DFT-r2SCAN run on Mg_Cu at the (112)[1-10] symmetric tilt grain boundary in θ-CuAl2, substitutional at the most open Cu site, one solute per 0.83 nm² (remark: not checked against measurements) finished: solute segregation energy, referenced to a substitutional site in bulk CuAl2 (negative values favour segregation) = -0.89 eV
DFT-PBEsol run on Ti on Cu sites at the coincidence-matched interface of TiN(001) with Al-terminated θ-CuAl2(001), solute coverage 1 atom per 0.72 nm², 1:4 coincidence cell, 0° rotation, TiN strained 0.3% and 0.3% (remark: not checked against measurements; an idealized interface, with no sites tried inside the TiN) finished: ΔE_seg for the lowest-energy segregation site, bulk CuAl2 substitutional reference (negative = attractive) = -0.34 eV